harmonic transition-state theory on r²SCAN+rVV10//rev-vdW-DF2 gives the surface reaction CHCHCCH_ads → CHCHCC_ads + H_ads on single-crystal Ru(10-15) (remark: the same calculation in rev-vdW-DF2 missed its lab check on barriers) a log₁₀ of the forward rate constant kf (s⁻¹) at 200 °C of 8.9, a log₁₀ of the forward rate constant kf (s⁻¹) at 300 °C of 9.7, a log₁₀ of the forward rate constant kf (s⁻¹) at 400 °C of 10.3 and a lg(k_rev/s⁻¹) at 300 °C, site-normalised, unit coverages of 6.0. harmonic transition-state theory on optB88-vdW//rev-vdW-DF2 predicts that MoO2Br2_ads + SiH3_ads → MoO2Br_ads + SiH3Br_ads over Mo(111) (remark: the same calculation in rev-vdW-DF2 missed its lab check on barriers; only an estimate, as no saddle converged) has a log10(kf/s⁻¹) at 200 °C, per site at unit coverages of -7.2, a log10(kf/s⁻¹) at 300 °C, per site at unit coverages of -3.4, a log10(kf/s⁻¹) at 400 °C, per site at unit coverages of -0.7 and a lg(k_rev/s⁻¹) at 300 °C, site-normalised, unit coverages of 7.7. harmonic transition-state theory on optB88-vdW//rev-vdW-DF2 predicts that the hydrogen-transfer step NH3* + Me-amd* → NH2* + HMe-amd* over Rh(111) (HMe-amd: N,N'-dimethylacetamidine, Me-amd: N,N'-dimethylacetamidinate) (remark: the same calculation in rev-vdW-DF2 missed its lab check on barriers) has a log10(kf/s⁻¹) at 200 °C, per site at unit coverages of 4.0, a log10(kf/s⁻¹) at 300 °C, per site at unit coverages of 5.1, a log10(kf/s⁻¹) at 400 °C, per site at unit coverages of 5.8 and a lg(k_rev/s⁻¹) at 300 °C, site-normalised, unit coverages of 10.0.